| Formula | Symmetry | Case | Method | Remark | Static dielectric constant ε_0 | experiment |
|---|---|---|---|---|---|---|
| ordered Sn₀.₂Si₀.₈C | I4̄m2 | under an applied pressure of 15 GPa | GGA-PBEsol | doubtful | 10.8 | - |
| α-lithium aluminum hexahydride | - | +2% uniaxial strain parallel to [0001] | GGA-PBEsol | - | 9.4 | - |
| rosiaite (lead metaantimonate) | - | under an applied pressure of 1.5 GPa | GGA-PBE | - | 16.1 | - |
| 4H diamond (carbon) | P6₃/mmc | - | GGA-PBEsol | - | 5.9 | C (phase not stated): static permittivity 5.5 |
| HfSn₂SiO₈ | Cmmm | +1.5% isotropic strain within the (001) plane | GGA-PBEsol | - | 18.8 | - |
| magnesium orthotitanate | Fd3̄m | in the unit cell of Mg₂SiO₄ | r²SCAN | - | 8.0 | unstrained Mg2TiO4 (Fd-3m): static permittivity 16 (ceramic) |
| ordered KCl₀.₅Br₀.₅ | C2/m | - | GGA-PBEsol | - | 5.4 | - |
| calcium chloride | R3̄m | in the unit cell of CdCl₂ | PBE+D3(BJ) | - | 5.1 | unstrained CaCl2 (deformed rutile, Pnnm): static permittivity 10.5 |
| HfSiC2 | P63mc | - | GGA-PBEsol | doubtful | 19.0 | - |
| Al₅InSb₆ | P31m | +1% isotropic strain within the (0001) plane | DFT-LDA | doubtful | 13.8 | - |
| Cd₂ZnS₃ | Imm2 | - | r2SCAN+D4 | - | 8.9 | - |
| CdZnSSe | Pmc2₁ | +2.4% uniaxial strain parallel to [010] | GGA-PBEsol | doubtful | 10.3 | - |